Calculated properties

Calculations on the band of the antisymmetric deformation of CH3 bonded to Si (6 modes per cell) at the reacting site before the step O-H* + HfCl4 → O-HfCl3* + HCl on α-cristobalite SiO2(101) with 2.4 OSiMe3 and 2.4 OH per nm² (1.6 nm² cell) with GGA-PBEsol (remark: not checked against measurements; one of several forms of this termination; rough, from few k-points) yield an infrared intensity per cell, sum of the two in-plane polarizations of 27 km/mol.